We ran r2SCAN meta-GGA on a nearest-neighbor Nᵢ–Te(Si) pair in diamond cubic Si and found that its binding energy (positive if they attract) (Te_Si(+1) + N_i(0) → Te_Si–N_i(+1)) is 1.55 eV.